Task: estimate the DFT (r2SCAN) result for N at the Σ5 (310)[001] symmetric tilt grain boundary in bcc Mo (interstitial, 3.19 solute atoms per nm²).
Answer: shortest N-Mo contact 2.09 Å, net atomic charge of the N solute from Bader analysis -1.49 e and GB expansion along the plane normal, referenced to the clean GB 0.08 Å